Simulation summary

Crystal	Space group	Case	Method	Remark	Result
rock-salt RbH	Fm-3m, cubic	Na on the Rb site	HSE06 hybrid DFT	-	transition level (+2/0) above Ev 1.49 eV; transition level (+2/0) below Ec 2.41 eV
Si2ON2	Cmc2_1, orthorhombic	Si antisite on the N site	HSE06 hybrid DFT	further charges may be stable	transition level (+3/+1) above Ev 1.07 eV; transition level (+3/+1) below Ec 5.51 eV; donor level (+1/0) above Ev 1.69 eV; donor level (+1/0) below Ec 4.90 eV; acceptor level (0/-1) above Ev 3.06 eV; acceptor level (0/-1) below Ec 3.53 eV
RhGeTe3	R-3, rhombohedral	I on the Te site	DD-RSH-CAM	-	donor level (+1/0) above Ev 0.51 eV; donor level (+1/0) below Ec 0.01 eV
monoclinic ZrO2	P2_1/c, monoclinic	Na on the Zr site	HSE06 hybrid DFT	-	donor level (+1/0) above Ev 0.70 eV; donor level (+1/0) below Ec 4.55 eV; acceptor level (0/-1) above Ev 1.59 eV; acceptor level (0/-1) below Ec 3.67 eV; transition level (-1/-3) above Ev 1.60 eV; transition level (-1/-3) below Ec 3.66 eV
Li(NH3)BH4	Pnma, orthorhombic	missing H atom, site 4c at 0.26 0.25 0.95	r2SCAN+rVV10 with HSE06 band edges	-	donor level (+1/0) above Ev 4.48 eV; donor level (+1/0) below Ec 2.90 eV; acceptor level (0/-1) above Ev 5.80 eV; acceptor level (0/-1) below Ec 1.58 eV
ZnO (zinc oxide)	-	Cu on the Zn site adjacent to a H interstitial	r2SCAN meta-GGA	-	donor level (+1/0) above Ev 0.75 eV
SrCuSb (strontium copper antimonide)	P6_3/mmc, hexagonal	missing Sb atom	r2SCAN+rVV10 with HSE06 band edges	further charges may be stable	donor level (+1/0) above Ev 0.37 eV; donor level (+1/0) below Ec 0.03 eV
Zn4SeS3	P-43m, cubic	N on the Se site	HSE06 hybrid DFT	further charges may be stable	donor level (+1/0) above Ev 0.13 eV; donor level (+1/0) below Ec 2.93 eV; acceptor level (0/-1) above Ev 0.15 eV; acceptor level (0/-1) below Ec 2.91 eV
ZnSe (zinc selenide)	-	Li on the Zn site adjacent to Li on the Zn site	r2SCAN meta-GGA	-	transition level (0/-2) above Ev 0.09 eV
AgZn3InS5	P1	Li on Zn's site, site 1a at 0.5 0.34 0.01	HSE06 hybrid DFT	further charges may be stable	acceptor level (0/-1) above Ev 0.12 eV; acceptor level (0/-1) below Ec 2.29 eV
Mg3V2O8 (magnesium vanadium oxide)	R-3m, rhombohedral	Li on the Mg site	DD-RSH-CAM	further charges may be stable	acceptor level (0/-1) above Ev 2.11 eV; acceptor level (0/-1) below Ec 4.81 eV
SrMgB2O5	P21/c	La on Sr's site	HSE06 hybrid DFT	-	transition level (+1/-1) above Ev 5.40 eV; transition level (+1/-1) below Ec 1.22 eV
BeCN2	I-4m2, tetragonal	Be self-interstitial	HSE06 hybrid DFT	-	transition level (+2/0) above Ev 1.55 eV; transition level (+2/0) below Ec 3.46 eV
Pb2B2O5	P1, triclinic	Cl on the O site, site 1a at 0.9 0.43 0.41	DD-RSH-CAM	further charges may be stable	transition level (+1/-1) above Ev 4.04 eV; transition level (+1/-1) below Ec 0.67 eV
SnS2 (tin sulfide)	Fd-3m, cubic	Co on the Sn site	r2SCAN with HSE06 band edges	further charges may be stable	transition level (+2/0) above Ev 0.40 eV; transition level (+2/0) below Ec 1.68 eV; acceptor level (0/-1) above Ev 0.86 eV; acceptor level (0/-1) below Ec 1.22 eV
Nd(IO3)3	P21/c	Zr on Nd's site	r2SCAN with HSE06 band edges	4f levels left out	transition level (+1/-1) above Ev 3.18 eV; transition level (+1/-1) below Ec 1.72 eV
Li4SrP2 (lithium strontium phosphide)	R-3m, rhombohedral	Na on the Sr site	HSE06 hybrid DFT	-	acceptor level (0/-1) above Ev 0.04 eV; acceptor level (0/-1) below Ec 1.61 eV
Ga4SiO8	C2/m, monoclinic	Al on the Si site	r2SCAN with HSE06 band edges	further charges may be stable	acceptor level (0/-1) above Ev 1.24 eV; acceptor level (0/-1) below Ec 3.35 eV
MgO (magnesium oxide)	-	B on the Mg site adjacent to Ti on the Mg site	r2SCAN meta-GGA	B_Mg–Ti_Mg can rearrange into a lower defect	triple donor level (+3/+2) above Ev 2.56 eV; double donor level (+2/+1) above Ev 4.14 eV; donor level (+1/0) above Ev 4.79 eV; acceptor level (0/-1) above Ev 4.74 eV
CuZn2AlS4 (copper zinc aluminum sulfide)	I-42m, tetragonal	Mg on the Al site	r2SCAN with HSE06 band edges	further charges may be stable	acceptor level (0/-1) above Ev 0.52 eV; acceptor level (0/-1) below Ec 2.56 eV
Mg6SeS5	C2/m, monoclinic	N on the Se site	HSE06 hybrid DFT	further charges may be stable	acceptor level (0/-1) above Ev 0.34 eV; acceptor level (0/-1) below Ec 3.20 eV
ZnGa2O4	Imma	Li on Zn's site	DD-RSH-CAM	further charges may be stable	acceptor level (0/-1) above Ev 1.02 eV; acceptor level (0/-1) below Ec 3.86 eV
Sn2O(CN2)	Pccn	N on O's site	r2SCAN with HSE06 band edges	further charges may be stable	acceptor level (0/-1) above Ev 0.14 eV; acceptor level (0/-1) below Ec 1.86 eV
AgZnAlF6 (silver zinc aluminum fluoride)	P-31c, trigonal	Zn antisite on the Ag site	DD-RSH-CAM	-	donor level (+1/0) above Ev 6.67 eV; donor level (+1/0) below Ec 2.01 eV; acceptor level (0/-1) above Ev 7.52 eV; acceptor level (0/-1) below Ec 1.17 eV